First-principles data

Within TASK, near-interface V_N, Si<sub>3</sub>N<sub>4</sub> on the polar faces of GaN (6.0 Å into the GaN from interface 2, the N face, (000-1), of GaN against Si3N4, at a site bonded to 4 Ga) (remark: one site in one model; the same calculation in HSE06 missed its lab check) is found to have a trap energy E<sub>T</sub> − E<sub>V</sub> for the +1/0 transition, with respect to the GaN valence band of 2.54 eV and a trap energy E<sub>T</sub> − E<sub>V</sub> for the 0/-1 transition, with respect to the GaN valence band of 2.61 eV.